Task: estimate the DFT (r2SCAN) result for WTiO4 (Pmc21).
Answer: formation enthalpy -2.43 eV atom⁻¹

Task: estimate the DFT (r2SCAN) result for neutral antisite Se on the S sublattice (SeS) in LiSeAsS (Pm) (cell size N_atoms = 48) (remark: doubtful: a label or description may not fit the structure that was computed).
Answer: average outward movement of the atoms coordinating the defect site 0.044 angstrom